{"formula": "trigonal Hf6 N2 O1", "sg": "No. 162", "xc": "Eliashberg theory (on r²SCAN's linear response, with PBEsol's spin-orbit correction)", "Sommerfeld coefficient γ in r2SCAN, with any correction for spin-orbit coupling [mJ/(mol K²)]": 22.45, "superconducting temperature by anisotropic Eliashberg theory in r2SCAN, with any correction for spin-orbit coupling [K]": 4.2, "electron-phonon coupling λ": 0.63, "superconducting temperature by isotropic Eliashberg theory in r2SCAN, with any correction for spin-orbit coupling [K]": 3.7, "spread of the superconducting gap over the Fermi surface in r2SCAN, with any correction for spin-orbit coupling [%]": 44, "London penetration depth without defects in r2SCAN, with any correction for spin-orbit coupling [nm]": 108}
{"formula": "LiNbB4", "sg": "P6/mmm", "case": "spin-orbit: if heavy", "xc": "r²SCAN with the coupling to phonons", "Sommerfeld coefficient γ in r2SCAN, with any correction for spin-orbit coupling [mJ/(mol K²)]": 1.48}
{"formula": "trigonal C2 Ti1 V1", "sg": "No. 164", "case": "spin-orbit: if heavy", "xc": "r²SCAN with the coupling to phonons", "Sommerfeld coefficient γ in r2SCAN, with any correction for spin-orbit coupling [mJ/(mol K²)]": 6.36}
{"formula": "orthorhombic B6 Co1 Li1 Mg1", "sg": "No. 51", "case": "spin-orbit: if heavy", "xc": "r²SCAN with the coupling to phonons", "Sommerfeld coefficient γ in r2SCAN, with any correction for spin-orbit coupling [mJ/(mol K²)]": 5.97}
{"formula": "cubic In3 Se4", "sg": "No. 227", "case": "spin-orbit: if heavy", "xc": "r²SCAN with the coupling to phonons", "Sommerfeld coefficient γ in r2SCAN, with any correction for spin-orbit coupling [mJ/(mol K²)]": 10.15}
{"formula": "tetragonal Ba1 Ge3 Ru1", "sg": "No. 107", "case": "spin-orbit: if heavy", "xc": "r²SCAN with the coupling to phonons", "Sommerfeld coefficient γ in r2SCAN, with any correction for spin-orbit coupling [mJ/(mol K²)]": 9.71}
{"formula": "trigonal Ge1 Si1 Te3", "sg": "No. 162", "xc": "Eliashberg theory (on r²SCAN's linear response, with PBEsol's spin-orbit correction)", "Sommerfeld coefficient γ in r2SCAN, with any correction for spin-orbit coupling [mJ/(mol K²)]": 12.30, "superconducting temperature by anisotropic Eliashberg theory in r2SCAN, with any correction for spin-orbit coupling [K]": 2.2, "electron-phonon coupling λ": 0.64, "superconducting temperature by isotropic Eliashberg theory [K]": 2.0, "London penetration depth without defects in r2SCAN, with any correction for spin-orbit coupling [nm]": 109, "coherence length without defects in r2SCAN, with any correction for spin-orbit coupling [nm]": 131}
{"formula": "L12 Cu3Ag", "xc": "r²SCAN with the coupling to phonons", "Sommerfeld coefficient γ in r2SCAN, with any correction for spin-orbit coupling [mJ/(mol K²)]": 3.03}
{"formula": "monoclinic N5 Zr6", "sg": "No. 12", "case": "spin-orbit: if heavy", "xc": "r²SCAN with the coupling to phonons", "Sommerfeld coefficient γ in r2SCAN, with any correction for spin-orbit coupling [mJ/(mol K²)]": 17.72}
{"formula": "tetragonal Au1 Ca2 In8", "sg": "No. 123", "xc": "Eliashberg theory (on r²SCAN's linear response, with PBEsol's spin-orbit correction)", "Sommerfeld coefficient γ in r2SCAN, with any correction for spin-orbit coupling [mJ/(mol K²)]": 18.24, "superconducting temperature by anisotropic Eliashberg theory in r2SCAN, with any correction for spin-orbit coupling [K]": 1.8, "electron-phonon coupling λ": 0.68, "superconducting temperature by isotropic Eliashberg theory in r2SCAN, with any correction for spin-orbit coupling [K]": 1.7, "spread of the superconducting gap over the Fermi surface in r2SCAN, with any correction for spin-orbit coupling [%]": 23, "London penetration depth without defects in r2SCAN, with any correction for spin-orbit coupling [nm]": 47}
{"formula": "CsCl-type LaIn", "sg": "Pm-3m", "case": "spin-orbit: if heavy", "xc": "r²SCAN with the coupling to phonons", "Sommerfeld coefficient γ in r2SCAN, with any correction for spin-orbit coupling [mJ/(mol K²)]": 2.45}
{"formula": "tetragonal Zn1 Zr3", "sg": "No. 129", "case": "spin-orbit: if heavy", "xc": "r²SCAN with the coupling to phonons", "Sommerfeld coefficient γ in r2SCAN, with any correction for spin-orbit coupling [mJ/(mol K²)]": 16.16}
{"formula": "monoclinic C1 Y1", "sg": "No. 12", "xc": "r²SCAN with the coupling to phonons", "Sommerfeld coefficient γ in r2SCAN, with any correction for spin-orbit coupling [mJ/(mol K²)]": 4.71}
{"formula": "tetragonal Mg2 Si2 Y1", "sg": "No. 123", "case": "spin-orbit: if heavy", "xc": "r²SCAN with the coupling to phonons", "Sommerfeld coefficient γ in r2SCAN, with any correction for spin-orbit coupling [mJ/(mol K²)]": 4.76}